{"compound": "B-Nb2O5", "space_group": "C2/c", "system": "-0.8% uniaxial strain along [010]", "method": "HSE06+D3(BJ)", "computed band gap E_g [eV]": 4.03, "measured": "unstrained Nb2O5 (U3O8 type): band gap 3.3 eV"}
{"compound": "ordered Si0.375Ge0.625", "space_group": "P3m1", "method": "PET-OMat-S (machine-learned potential)", "enthalpy of formation [eV per atom]": 0.02}